How well do first-principles methods describe L21 ZnCo2Ge?

### Lattice constant a
| source | value | notes |
|---|---|---|
| PBE | 5.744 Å | calculated |
| PBEsol | 5.659 Å | calculated |
| lab | 5.74 Å | MnCu2Al type |